Simulation summary

Compound, Symmetry, System, Method, Remark, Atomic spin population (Voronoi partitioning) [electrons]
polar orthorhombic hafnium(IV) oxide, Pca21, "Ta_Hf-N_O complex, charge +1, spin 1/2, on the O site with 3 Hf at a mean 2.10 Å, about C1 symmetry, nucleus: Hf with 6 O at 2.03 to 2.24 Å and 1 N at 2.26 Å, 2.26 Å from the atom with the most spin", DD-PBE0 on HSE06 geometries, the electron may be partly the host's own, -0.006